DFT results

PET-MAD-S 1.6 (machine-learned potential) gives BeZn4Te5 (space group I-4) (on the lattice of BeCd4Te5) a bulk modulus of 23 GPa.

PET-OMAD-S (machine-learned potential) predicts that Zn3AsCl3 (space group Pm) has a bulk modulus of 28 GPa.

r²SCAN predicts that V₇Ag (space group Im3̄m) has a bulk modulus of 188 GPa.

r²SCAN predicts that BaSnV₂O₈ (space group P3̄m1) has a bulk modulus of 70 GPa.

PET-MAD-S 1.6 (machine-learned potential) gives Cs₂La₂Bi₂S (space group I4/mmm) a bulk modulus of 22 GPa.

SevenNet-0 (machine-learned potential) predicts that B₇N₅P₂ (space group R3m) has a bulk modulus of 202 GPa.

PET-OMat-S (machine-learned potential) predicts that Nb₄Co₃ (space group P6/mmm) has a bulk modulus of 187 GPa.

PET-OMat-S (machine-learned potential) gives Ru5CuGa4 (space group P4/mmm) a bulk modulus of 195 GPa.

PET-OMAD-S (machine-learned potential) predicts that Ga₄Al₃P₂As₅ (space group R3m) has a bulk modulus of 69 GPa.

GGA-PBEsol predicts that Sc2NAs (space group R-3m) has a bulk modulus of 138 GPa.

HSE06 gives ScPtAgAl (space group F-43m) a bulk modulus of 134 GPa.

MACE-MPA-0 (machine-learned potential) gives CuGa2Te4 (space group Ama2) a bulk modulus of 30 GPa.